Calculated properties

crystal	symmetry	case	theory	result
ZnCdSb2P2	Pm	1 + 1 superlattice	HSE06	computed band gap Eg 0.00 eV
cubic MgCoNiIn	No. 216	-	OFR2	net magnetic moment μ 0.23 μ_B/atom